Simulation summary

Within r2SCAN+rVV10, a top Sc atom (originally bonded to 6 F) carrying 2 NMe2 (the surface has 2 F fewer) on sixfold-coordinated site on ScF$_{3}$(100) (A = 1.62 nm² per surface cell) (remark: a state may be metastable) is found to have a Bader charge of the Sc atom of 2.19 e, a total Bader charge of the ligands of -1.19 e, an outward shift of the Sc atom of -0.25 Å, a shortest Sc–surface bond length of 2.05 Å and a no. of Sc-surface bonds left of 4. Within DFT (r2SCAN), scandium at the gallium position (Sc$_\text{Ga}$) in luzonite-type Ga$_{3}$AlAs$_{4}$ (atomically ordered alloy) is found to have a Q$_{Bader}$(Sc), q = 0 of 1.68 e.